- Y3PtZn3 [Imm2, orthorhombic]: r2SCAN states at the Fermi level per eV per atom of its element (Y 4d) 1.11, states at the Fermi level per eV per atom of its element (Pt 5d) 0.15, states at the Fermi level per eV per atom of its element (Zn 3d) 0.011
- SrPt5Si3 [Cmcm, orthorhombic]: r2SCAN states at the Fermi level per eV per atom of its element (Sr 4d) 0.27, states at the Fermi level per eV per atom of its element (Pt 5d) 0.26, states at the Fermi level per eV per atom of its element (Si 3p) 0.30
- CaFe2Ge2 [C2/m, monoclinic]: r2SCAN states at the Fermi level per eV per atom of its element (Ca 3d) 0.15, states at the Fermi level per eV per atom of its element (Fe 3d) 0.58, states at the Fermi level per eV per atom of its element (Ge 4s) 0.014, states at the Fermi level per eV per atom of its element (Ge 4p) 0.16
- WPtCu [P4/nmm, tetragonal]: r2SCAN states at the Fermi level per eV per atom of its element (W 5d) 0.51, states at the Fermi level per eV per atom of its element (Pt 5d) 0.26, states at the Fermi level per eV per atom of its element (Cu 3d) 0.16
- LaZrNi2As2 [P-3m1, trigonal]: r2SCAN states at the Fermi level per eV per atom of its element (La 5d) 1.20, states at the Fermi level per eV per atom of its element (La 4f) 0.079, states at the Fermi level per eV per atom of its element (Zr 4d) 1.19, states at the Fermi level per eV per atom of its element (Ni 3d) 0.40, states at the Fermi level per eV per atom of its element (As 4s) 0.006, states at the Fermi level per eV per atom of its element (As 4p) 0.13
- ScPd8Ag2 [C2/m]: r2SCAN states at the Fermi level per eV per atom of its element (Sc 3d) 0.18, states at the Fermi level per eV per atom of its element (Pd 4d) 0.76, states at the Fermi level per eV per atom of its element (Ag 4d) 0.081
- IrPdZn6 [Pmm2]: r2SCAN states at the Fermi level per eV per atom of its element (Ir 5d) 0.51, states at the Fermi level per eV per atom of its element (Pd 4d) 0.16, states at the Fermi level per eV per atom of its element (Zn 3d) 0.008
- ZrOsP [P-62m, hexagonal]: r2SCAN states at the Fermi level per eV per atom of its element (Zr 4d) 0.86, states at the Fermi level per eV per atom of its element (Os 5d) 0.78, states at the Fermi level per eV per atom of its element (P 3p) 0.19
- La2Pt3AlSn4 [P-4m2]: r2SCAN states at the Fermi level per eV per atom of its element (La 5d) 0.52, states at the Fermi level per eV per atom of its element (La 4f) 0.10, states at the Fermi level per eV per atom of its element (Pt 5d) 0.18, states at the Fermi level per eV per atom of its element (Al 3p) 0.15, states at the Fermi level per eV per atom of its element (Sn 5s) 0.042, states at the Fermi level per eV per atom of its element (Sn 5p) 0.26
- La6PtBi2 [P-62m]: r²SCAN+rVV10 states at the Fermi level per eV per atom of its element (La 5d) 0.78, states at the Fermi level per eV per atom of its element (La 4f) 0.076, states at the Fermi level per eV per atom of its element (Pt 5d) 0.11, states at the Fermi level per eV per atom of its element (Bi 6s) 0.013, states at the Fermi level per eV per atom of its element (Bi 6p) 0.11
- MgCrSe2 [P4/mmm, tetragonal]: r2SCAN states at the Fermi level per eV per atom of its element (Cr 3d) 0.50, states at the Fermi level per eV per atom of its element (Se 4p) 0.10
- Rb3Pu2HfS6 [C2/m, monoclinic]: r²SCAN+rVV10 states at the Fermi level per eV per atom of its element (Pu 6d) 0.29, states at the Fermi level per eV per atom of its element (Pu 5f) 2.16, states at the Fermi level per eV per atom of its element (Hf 5d) 0.66, states at the Fermi level per eV per atom of its element (S 3p) 0.038
- UPu2F8 [C2/m, monoclinic]: r²SCAN+U states at the Fermi level per eV per atom of its element (U 6d) 0.056, states at the Fermi level per eV per atom of its element (U 5f) 0.069, states at the Fermi level per eV per atom of its element (Pu 6d) 0.039, states at the Fermi level per eV per atom of its element (Pu 5f) 4.56, states at the Fermi level per eV per atom of its element (F 2p) 0.026